DFT results

| crystal | space group | case | theory | remark | result |
|---|---|---|---|---|---|
| Mn2PbS6 | P-31m | - | r²SCAN-L | not the ground state; doubtful: it includes the strain energy of another functional's geometry | enthalpy of formation -0.51 eV/atom |
| Sn3Ag2Au | P63/mmc | - | DFT-HSE06 | - | computed bandgap energy 0.00 eV |
| MoVGaC | P-3m1 | - | DFT-HSE06 | - | computed bandgap energy 0.00 eV |
| PtNi3La4O10 | P-1 | -2% (001) biaxial strain | PBEsol+DMFT | - | largest long-lived d-shell local moment in the paramagnetic state 1.827 μ_B; largest instantaneous d-electron local moment 1.881 μ_B |
| ZnCuIrMg | Pmmm | - | DFT (LDA) | - | computed bandgap energy 0.00 eV |
| AuBSe2 | I-42d | - | r²SCAN+D3(BJ)-ATM+SOC | - | V/N 18.7 A^3/atom |
| HfZr3O8 | P422 | - | DFT-HSE06 | - | computed bandgap energy 5.52 eV |
| C7H10N2O2 | P-1 | P = 2 GPa | HSE06+D3(BJ) | - | computed bandgap energy 5.73 eV |
| L10 CuAu | P4/mmm | [110] axis strained uniaxially by +0.8% | WC | - | near-Fermi-level density of states (DOS, window half-width ≈ 0.2 eV) 0.305 states/eV per atom; total energy per atom referenced to zero strain 0.192 meV atom⁻¹; uniaxial stress σ (positive in tension) 0.644 GPa |
| Zr2GeSb3 | P-4m2 | - | DFT-r2SCAN | - | enthalpy of formation -0.65 eV/atom |
| NiVSi | Pnma | -2% (010) biaxial strain | DFT-r2SCAN | - | longest Si–neighbour distance in the first coordination sphere 2.551 Å; strain perpendicular to the (010) plane 2.487 % |
| Zr2HfN | Cmmm | - | mBEEF | - | near-Fermi-level density of states (DOS, window half-width ≈ 0.2 eV) 0.471 states/eV per atom; mean Fermi velocity ⟨vF⟩ 4.154 10⁵ m/s |
| BiSeO | I4/mmm | - | MACE-MPA-0 (machine-learned potential) | - | elastic stiffness coefficient c11 118.2 GPa; elastic stiffness coefficient c12 76.70 GPa; elastic stiffness coefficient c13 48.30 GPa; elastic stiffness coefficient c33 127.0 GPa; elastic stiffness coefficient c44 -1.80 GPa |
| W2Sc2BC2 | P1 | +1.6% (001) biaxial strain | DFT (LDA) | - | near-Fermi-level density of states (DOS, window half-width ≈ 0.4 eV) 0.457 states/eV per atom |
| Si3Ge5O16 | P1 | at 6 GPa | DFT-HSE06 | - | computed minimum vertical band gap 6.294 eV |
| SnGa5Ba5 | P-6m2 | +3.6% (0001) biaxial strain | SG4 | - | computed bandgap energy 0.00 eV |
| CmS2 | P21/m | [001] axis strained uniaxially by -0.8% | DFT-PBEsol | - | lattice parameter a 3.871 Å; b lattice parameter 3.846 Å; unit-cell edge length c 7.842 Å; density ρ 8.851 g/cm^3; average nearest-neighbour interatomic distance 2.789 Å; shortest bond length from curium to its first coordination sphere 2.819 Å |
| Ca2Sr2Sb2S | I4/mmm | shear strain of +4.5% between the [001] and [110] directions | MS-PBEl | - | electron band mass 0.29 m0 |
| Pt6TaSb | P4/mmm | - | DFT-HSE06 | - | near-Fermi-level density of states (DOS, window half-width ≈ 0.2 eV) 0.468 states/eV per atom |
| Ga2BaB2O7 | Cmcm | -4.5% (001) biaxial strain | DFT-HSE06 | - | computed minimum vertical band gap 6.131 eV; total energy per atom referenced to zero strain 38.04 meV atom⁻¹; mean biaxial stress (tension positive) -11.05 GPa |
| LiBi3O8 | C2/m | - | SCAN | - | near-Fermi-level density of states (DOS, window half-width ≈ 0.4 eV) 0.111 states/eV per atom |
| Sn3Te2Se | R32 | - | PET-OMat-S (machine-learned potential) | - | V/N 31.5 A^3/atom |
| Sn4Pd2CaSrSi2 | C2 | - | PET-OMAD-S (machine-learned potential) | doubtful: it relaxed to a cell whose proportions differ from the given one's by over 8% | enthalpy of formation -0.40 eV/atom |
| ordered Sn1.5Si1.5C4 | R3m | P = 1.5 GPa | DFT-r2SCAN | - | ΔV/V -0.840 % |